Simulation summary

The Y_Zr–Sc_Zr complex in monoclinic ZrO2 in #14 (charge -1, spin 1/2, about C1 symmetry, nucleus: Zr with 7 O at 2.06 to 2.19 Å, 2.18 Å from the atom with the most spin) was studied in hybrid DFT (HSE06) (remark: this charge is never the stable one; the isotropic part is numerically unsure by about 3 MHz; the isotropic part lacks core polarization), where its A(⁹¹Zr) principal value (smallest in magnitude) equals 9.74 MHz, its intermediate-magnitude principal value of the ⁹¹Zr hyperfine tensor equals 10.6 MHz and its ⁹¹Zr hyperfine interaction tensor eigenvalue of greatest magnitude equals 12.1 MHz.